{"formula": "As2Se3", "sg": "P-3m1, no. 164", "case": "(0001) biaxial strain, ε = +0.8%", "xc": "optB86b-vdW", "E_strained − E_unstrained [meV per atom]": 1.029, "average in-plane stress (σxx + σyy)/2 (tensile > 0) [GPa]": 0.909}
{"formula": "AuCuSb (gold copper antimonide)", "sg": "F-43m, no. 216", "case": "keeping the AuSnSb lattice", "xc": "HSE06", "density of states N(E) averaged over approximately EF ± 0.2 eV [states/eV per atom]": 0.371, "average band velocity magnitude at EF [10⁵ m/s]": 9.186}
{"formula": "IrGe2 (iridium germanide)", "sg": "Pnnm, no. 58", "xc": "HISS", "calculated band-gap energy [eV]": 0.0}
{"formula": "TaGe (tantalum germanide)", "sg": "I4_1md, no. 109", "xc": "LDA", "density of states N(E) averaged over approximately EF ± 0.2 eV [states/eV per atom]": 0.854, "average band velocity magnitude at EF [10⁵ m/s]": 2.348}
{"formula": "BaMgGa2Al", "sg": "I-4m2", "xc": "PET-MAD-S 1.6 (machine-learned potential)", "G_VRH [GPa]": 35.63, "VRH-averaged elastic modulus E [GPa]": 84.55, "C11 [GPa]": 89.02, "C12 [GPa]": 22.06, "C13 [GPa]": 28.55, "C33 [GPa]": 69.34}
{"formula": "Cr-Mo-Fe compound Cr2MoFe", "sg": "Fm-3m, no. 225", "case": "keeping the V2MoFe lattice", "xc": "r2SCAN-L", "density of states N(E) averaged over approximately EF ± 0.2 eV [states/eV per atom]": 1.133, "spin polarization P close to the Fermi level [%]": 45.25, "maximum local spin moment [μB]": 1.097}
{"formula": "Zn4MgS4Te", "sg": "R3m, no. 160", "xc": "r2SCAN+rVV10", "E_form [eV atom⁻¹]": -1.0}
{"formula": "NbNi2Al3", "sg": "P4/mmm", "xc": "PBEsol", "remark": "without LO-TO splitting", "highest phonon wavenumber at q = 0 (without LO–TO splitting) [cm⁻¹]": 361}
{"formula": "ZrAs2O6F2", "sg": "P-3m1", "xc": "HSE06+D3", "calculated band-gap energy [eV]": 5.9}
{"formula": "MgZn2S3 (magnesium zinc sulfide)", "sg": "R3m, no. 160", "xc": "MS0", "E_form [eV atom⁻¹]": -1.1}
{"formula": "Ca4TeSIBr", "sg": "P2/m, no. 10", "xc": "PET-OMat-S (machine-learned potential)", "G_VRH [GPa]": 15.77, "VRH-averaged elastic modulus E [GPa]": 39.90, "maximum phonon frequency at Γ (simulation cell) [cm⁻¹]": 252.5, "E_mix (ref. Ca4TeSI2 and Ca4TeSBr2, both P2/m) [meV per atom]": 16.99, "νH": 0.265, "vL (polycrystal) [km/s]": 3.664}
{"formula": "SrAuSb (strontium gold antimonide)", "sg": "F-43m, no. 216", "xc": "r2SCAN", "maximum phonon frequency at Γ (simulation cell) [cm⁻¹]": 151.3}